a-InGaZnO4 at a low density of 4.75 g/cm³, O atom (bonded to 1 In and 2 Ga; 2.82 Å from the defect) at an O vacancy holding one H (charge -1; as H on metal; the missing O was bonded to 1 In, 2 Ga and 1 Zn; nearest metals Ga at 1.9 Å, Ga at 2.2 Å, In at 2.3 Å, Ga at 2.9 Å and Zn at 3.0 Å) by DFT-r2SCAN (remark: not checked against measurements; a learned potential made the glass; metals trap two of the electrons, and in HSE06 such forms are almost never as stable as charge +1; without the cell's charged background, about 0.2 eV higher per unit of positive charge; with the core hole its sign may differ) -> O 1s XPS binding energy shift (initial-state approximation) referenced to the mean of all O sites in the defect-free film -0.28 eV, initial-state ΔBE(O 1s) vs. the same atom without the defect -0.23 eV
gaseous Mo(dmae), name: (2-dimethylaminoethoxo)molybdenum by binary-encounter-Bethe (BEB) theory on Hartree-Fock orbitals with an ωB97M-V threshold (remark: not checked against measurements; Hartree-Fock's electronic state may differ from DFT's) -> electron-impact ionisation rate coefficient for Maxwellian electrons at kT = 2 eV 2.3e-15 m³/s, electron-impact ionisation rate coefficient for Maxwellian electrons at kT = 3 eV 9.2e-15 m³/s, electron-impact ionisation rate coefficient for Maxwellian electrons at kT = 5 eV 3.7e-14 m³/s, electron-impact ionisation rate coefficient for Maxwellian electrons at kT = 10 eV 1.5e-13 m³/s
electron-impact production of H⁺ from gaseous SH with neutral S and 2 free electrons in the final state by r2SCAN-D4//ωB97X-D3(BJ) (remark: not checked against measurements) -> reaction threshold energy from thermochemistry at 0 K 17.28 eV
AlH(N(CH3)3)* → AlH* + N(CH3)3* on the Co(0001) surface by RPBE//rev-vdW-DF2 (remark: this method puts whole depositions too far uphill) -> energy of reaction with all species adsorbed separately 0.57 eV
wurtzite GaN (P63mc), vacancy on N's site, charge +3, no free-carrier scattering, 1e20 defects/cm³, averaged over directions by HSE06 (partly with r2SCAN force constants) + T-matrix and Boltzmann transport (remark: the same calculation in r2SCAN missed its lab check on dopants that give free carriers; the defect's scattering is probably a little low; a lower structure may have been missed; this charge state may not be the stable one) -> suppression of the phonon thermal conductivity at 300 K 60 %, additional thermal resistivity at 300 K 6.2 m K/kW
the reaction SiF2I* → SiF2* + I* on Si-terminated Mo3Si(110) by harmonic transition-state theory on optB88-vdW//rev-vdW-DF2 (remark: the same calculation in rev-vdW-DF2 missed its lab check on barriers) -> log10 of the rate constant of the forward reaction in s⁻¹ at 200 °C 10.2, log10 of the rate constant of the forward reaction in s⁻¹ at 300 °C 10.6, log10 of the rate constant of the forward reaction in s⁻¹ at 400 °C 11.0, log₁₀(k_−1/s⁻¹), reverse step, per site with θ = 1 for each reacting adsorbate, T = 300 °C 12.2
P21/c monoclinic phase of ZrO2 with Sn dopants occupying 12.5% of cation sites, fully relaxed, single Zr28Sn4O64 SQS by HSE06 on r2SCAN+rVV10 geometries (remark: not checked against measurements) -> E − E_Pca2_1 -50.9 meV per formula unit
In-Ga-Zn oxide (amorphous, 1:1:2 metal atomic ratio), Ga atom (bonded to 4 O; 2.30 Å from the defect) at an O vacancy holding two H (charge +2; as one H on metal and a hydroxyl; the missing O was bonded to 2 In and 2 Zn; nearest metals Zn at 1.8 Å, In at 2.1 Å, In at 2.4 Å, Zn at 3.0 Å and Ga at 3.4 Å) by HSE06 on r2SCAN geometries (remark: such values missed their lab check; a learned potential made the glass) -> gallium-71 quadrupolar coupling C_Q 11.0 MHz
F-atom loss on electron ionization of gaseous BF(OH)2 (products: B(OH)2⁺ + F + 2 e⁻) by ωB97M-V//ωB97X-D3(BJ) (remark: not checked against measurements) -> reaction threshold energy from thermochemistry at 0 K 13.90 eV
O_i in a-In-Ga-Zn-O (In:Ga:Zn = 3:1:2), peroxo site (q = 0 geometry), O(1)–In 2.15/2.17 Å, O(2)–Zn 2.00 Å, O(2)–In 2.26 Å, E_F = E_CBM, vs. ½O2 by HISS (remark: a learned potential made the glass; not checked against measurements, and a related check on crystals missed; one site in one model) -> formation energy in charge state 0 1.19 eV, formation energy in charge state -2 -1.59 eV
clean Mo(110), inhibitor layer of butanethiol (bound by BuSH → C4H9S* + ½ H2), A = 1.54 nm² per cell by optB88-vdW//r2SCAN+rVV10 (remark: r2SCAN+rVV10 missed its lab check on layers' densities and losses) -> reaction energy per molecule for raising the grafting density from 3.9 to 4.6 nm⁻² -2.59 eV, reaction energy per molecule for raising the grafting density from 4.6 to 5.2 nm⁻² -1.98 eV, reaction energy per molecule for raising the grafting density from 5.2 to 5.9 nm⁻² -2.44 eV, reaction energy per molecule for raising the grafting density from 5.9 to 6.5 nm⁻² 0.24 eV
gas-phase reaction Al(MeCp)I2 → AlHI2 + cyclo[C(CH2)CHCHCHCH] by r2SCAN+rVV10//PBE0-D3(BJ) (remark: the same calculation in ωB97M-V missed its lab check on main-group barriers; the saddle lies below the separated products; a bond opens before this saddle, over an unknown barrier) -> activation enthalpy at 298 K (one step) 189.1 kJ mol⁻¹
the gas-phase reaction Nb(NtBu)H(NEt2)2 → Nb(NtBu)(NEt2) + HNEt2 by transition-state theory on ωB97M(2)//PBE0-D3(BJ) (remark: not checked against measurements; the saddle lies below the separated products; a ground state's spin is unsure; the products need a change of spin) -> log10 k∞ (s⁻¹) at 200 °C -14.3, log10 k∞ (s⁻¹) at 300 °C -8.2, log10 k∞ (s⁻¹) at 400 °C -3.9
supported Rh_6 cluster on bare MgO(100), lowest-lying isomer found, unreacted with the support by rev-vdW-DF2 (remark: the same calculation in r2SCAN+rVV10 missed its lab check; the program warned about an electronic state) -> cluster binding energy per atom vs. separated adatoms on the surface (positive = bound) 2.22 eV, energy required to detach a single atom from the cluster onto the bare surface as an isolated adatom 3.03 eV, E/atom above the bulk metal 2.17 eV, binding energy per atom relative to free atoms (positive = bound) 3.94 eV, energy to split into supported clusters of 4 and 2 atoms 4.48 eV, energy to split into supported clusters of 3 and 3 atoms 4.71 eV
wurtzite ZnO, substitutional La on the Zn site (La_Zn) by r2SCAN with HSE06 band edges (remark: a further charge may be stable; this method missed its lab check) -> upper limit of the stable charge-state range 1 e, lowest stable charge state 0.00 e
Si0.5Ge0.5(100)-(2×1) with the dangling bond of each dimer atom saturated by one Cl, reaction Cl* + AsH3 → AsH2* + HCl, 1.22 nm² slab cell, gas phase at 10 Pa by transition-state theory on r2SCAN+rVV10 (remark: this method missed its lab check on sticking probabilities; one random arrangement of the alloy) -> log10 of the net rate per site in s⁻¹ at 150 °C, for this reaction in the absence of competing ones -9.3, log10 of the net rate per site in s⁻¹ at 250 °C, for this reaction in the absence of competing ones -7.3, log10 of the net rate per site in s⁻¹ at 350 °C, for this reaction in the absence of competing ones -5.9, log10 of the net rate per site in s⁻¹ at 450 °C, for this reaction in the absence of competing ones -4.9